Computed values

wurtzite gallium(III) nitride [P6$_3$mc, #186], N vacancy defect (VN), charge 0, spin 1/2, about Cs symmetry, nucleus: Ga with 3 N at 1.94 to 2.00 Å, 2.96 Å from the atom with the most spin | PBEsol on HSE06 geometries (remark: the isotropic part lacks core polarization) | isotropic hf interaction constant a of ⁶⁹Ga 675 MHz | axial hyperfine coupling constant b of ⁶⁹Ga (with A∥ = a + 2b) 25.2 MHz
monoclinic gallia, defect pair of O-site N and O-site F (NO–FO), charge +1, spin 1/2, on the O site with 3 Ga at a mean 1.91 Å and the O site with 3 Ga at a mean 1.87 Å, about C1 symmetry, nucleus: Ga with 1 N at 1.93 Å and 4 O at 1.94 to 2.08 Å, 1.93 Å from the atom with the most spin | DD-PBE0 on HSE06 geometries (remark: the isotropic part lacks core polarization) | isotropic hf interaction constant a of ⁶⁹Ga -135 MHz | axial hyperfine coupling constant b of ⁶⁹Ga (with A∥ = a + 2b) 2.30 MHz